First-principles data

Al1 N1 (P6_3mc, no. 186), Al recoil, wurtzite structure, bonded to 4 N, 192-atom cell at 0 K, kicked along [0.78 0.11 -0.89 -1], 52° from pointing at a bonded neighbour, on a line that passes 1.0 Å from the Al atom 4.2 Å ahead by r2SCAN molecular dynamics (remark: not checked against measurements) => threshold displacement energy (for any lasting damage) 41.0 eV, threshold displacement energy (for a Frenkel pair, not necessarily of the struck atom) 41.0 eV
SiC (P63mc), recoiling Si atom, 4H polytype, on one of the polytype's inequivalent sites, bonded to 4 C, 192-atom cell at 0 K, kicked along [0.83 -1 0.17 -0.06], 51° from pointing at a bonded neighbour, on a line that passes 0.6 Å from the C atom 3.6 Å ahead by r2SCAN molecular dynamics (remark: not checked against measurements) => threshold displacement energy (for any lasting damage) 49.1 eV, threshold displacement energy (for a Frenkel pair, not necessarily of the struck atom) 49.1 eV
ordered Si0.5Ge0.5 (F-43m, no. 216), Si recoil, PKA coordinated by 4 Ge, 144-atom supercell, 0 K, recoil direction [-1 -0.72 0.65], 11° from the direction to a bonded neighbor, impact parameter 0.5 Å with the Ge atom 2.4 Å ahead by r2SCAN molecular dynamics (remark: not checked against measurements) => threshold displacement energy (for any lasting damage) 19.7 eV, threshold displacement energy (for a Frenkel pair, not necessarily of the struck atom) 19.7 eV